PET-OMat-S (machine-learned potential) predicts that Au3Zn2Al [Cmmm, no. 65] (P = 5 GPa) has a V/N of 16 A^3/atom. PET-OMAD-S (machine-learned potential) predicts that TaAs [I41md] has a V/N of 17 A^3/atom. DFT (r2SCAN) predicts that BaGeAs2O8 [C2/m] (-3% biaxial strain in the (001) plane) has a V/N of 13 A^3/atom. DFT (r2SCAN) gives In2AsSb [Pmm2, no. 25] a V/N of 32 A^3/atom.